Formula, Space group, Theory, Remark, ΔH_mix relative to K2SrZn2S4 (C2/m) and K2SrZn2Se4 (C2/m) [meV/atom]
K2SrZn2Se3S, Cm, PBEsol+D3(BJ), doubtful: it includes the strain energy of another functional's geometry, 9.863